Simulation summary

Within DFT-r2SCAN, the (1 1 0) facet of Ni₇Fe in Fm-3m, #225 is found to have a surface energy of 2.56 J/m^2.
Cu₃Ti₃Sb₄ in P6₃/mmc, #194 was studied in r²SCAN+rVV10, where its density equals 7.09 g/cm^3, its decomposition energy ΔEd (compound minus competing phases) equals 157 meV/atom, its cohesion energy equals 4.04 eV/atom and its N(EF) equals 0.58 per eV per atom.